{"compound": "bare Mo(110) versus amorphous SiO2 with 4.1 OH per nm²", "system": "initial uptake of MoCl5 after the inhibitor tris(dimethylamino)(methyl)silane (100 Pa; a full layer wherever it stays), precursor at 10 Pa", "method": "transition-state theory on optB88-vdW//r2SCAN+rVV10 (no better than guessing on published processes)", "remark": "r2SCAN+rVV10 missed its lab check on sticking probabilities; first steps on ideal surfaces, not a film's selectivity; one patch of a glass that a learned potential made; the slab has a lower form; this approach missed its lab check on selectivity; uptake on Mo(110) may be too high; uptake on SiO2 is rough", "log10 of the uptake rate ratio of Mo(110) to SiO2 at 250 °C": 2.0}